DFT results

Q: What does hybrid DFT (HSE06) give for orthorhombic YTaO4 (space group No. 65) (same cell size and shape as ScTaO4)?
A: The calculated E_gap is 4.43 eV.
In experiments on unstrained YTaO4 (phase not stated), the optical gap is 5.0 eV (luminescence excitation spectrum).